DFT results

rev-vdW-DF2 run on cyclo[C(CCH2)CHCH(O)CHCH]* on Ru(10-11) finished: shortest bond from adsorbate C to surface Ru = 2.08 Å, shortest bond from adsorbate O to surface Ru = 2.08 Å, longest C-C bond length within the adsorbate = 1.53 Å, C-O bond length within the adsorbate = 1.44 Å